First-principles data

r²SCAN+rVV10 predicts that a polar o-phase (Pca21) HfO2 (001) film with 3 layers of metal ions and vacuum on both sides (polar axis: c, cell area: 26 Å², adsorbed H2O: 2 per face, H⁺ moved from positive to negative face: 1) (remark: not checked against measurements) has a mean cation–O bond length for 2-coordinate O on the positively polarized surface of 2.01 Å, an average net atomic charge (Bader) of oxygen with 2 cation neighbors at the polarization's positive face of -1.29 e, a mean bond length ⟨d⟩ between OH and its 2 cation neighbours on the face with positive bound charge of 2.16 Å and an average Bader charge of OH coordinated to 2 cations on the positively polarized surface of -0.68 e.
r²SCAN+rVV10 gives a freestanding (110)-oriented monoclinic Hf0.5Zr0.5O2 (P21/c) thin film with a thickness of 16 cation layers (alternating Hf/Zr atomic layers, clean surfaces) (remark: not checked against measurements) a ⟨M–O⟩ bond length of 2-coordinated O at the lower-vacuum-level termination of 1.99 Å, an average Bader charge of O bonded to 2 cations at the surface with the lower vacuum level of -1.24 e, a ⟨M–O⟩ bond length of 3-coordinated O at the lower-vacuum-level termination of 2.11 Å and an average Bader charge of O bonded to 3 cations at the surface with the lower vacuum level of -1.31 e.
r²SCAN+rVV10 predicts that a free-standing (001) film of 6 cation layers cut from β (C2/m) Ga2O3 (indexed on a 12.2 × 3.0 × 5.8 Å cell, at +2% biaxial strain, bare) (remark: not checked against measurements) has an average bond length of 2-fold coordinated surface O of 1.76 Å, a mean QTAIM charge of surface O with 2 nearest-neighbour cations of -1.22 e, an average bond length of 3-fold coordinated surface O of 1.93 Å and a mean QTAIM charge of surface O with 3 nearest-neighbour cations of -1.27 e.
r²SCAN+rVV10 gives a polar o-phase (Pca21) ZrO2 (110) film with 8 layers of metal ions and vacuum on both sides (unpassivated film, in-plane lattice biaxially strained by -1.5%, c is the polar axis) (remark: not checked against measurements) an average bond length of 2-fold coordinated surface O of 2.01 Å, a mean QTAIM charge of surface O with 2 nearest-neighbour cations of -1.26 e, an average bond length of 3-fold coordinated surface O of 2.10 Å and a mean QTAIM charge of surface O with 3 nearest-neighbour cations of -1.31 e.
r²SCAN+rVV10 predicts that an isolated TiO2(100) slab of 10 cation planes built from the α-PbO2-like Pbcn phase (indexing cell: 4.5 × 5.5 × 4.9 Å, adsorbates: none) (remark: not checked against measurements) has an average bond length of 2-fold coordinated surface O of 1.82 Å, a mean QTAIM charge of surface O with 2 nearest-neighbour cations of -1.04 e, an average bond length of 3-fold coordinated surface O of 1.96 Å and a mean QTAIM charge of surface O with 3 nearest-neighbour cations of -1.19 e.